formula; symmetry; theory; remark; result
LiTlZnSe2; P3m1; r2SCAN; the crystal is unstable; energy to give off solid Se 1.07 eV per atom
FeAsSe; Pmn21; r2SCAN; -; energy of formation -0.23 eV/atom
YPaO4; R-3m; DD-r²SCANH with spin-orbit coupling; -; excess of the least direct gap over the band gap by DD-r2SCANH 0.00 eV
LaNi4Pt; Cmmm; r2SCAN; -; "density 10.58 g/cm³; energy above competing phases -22 meV/atom; cohesive energy 5.15 eV/atom; states at Fermi level 0.68 per eV per atom"